β-Ga1.5Al0.5O3/β-Ga0.5Al1.5O3 heterojunction (substrate: β-Ga1.5Al0.5O3(010)) by a dielectric-dependent hybrid+SOC (remark: this method failed a lab check: barrier for holes) => valence-band offset (β-Ga1.5Al0.5O3 minus β-Ga0.5Al1.5O3) 0.192 eV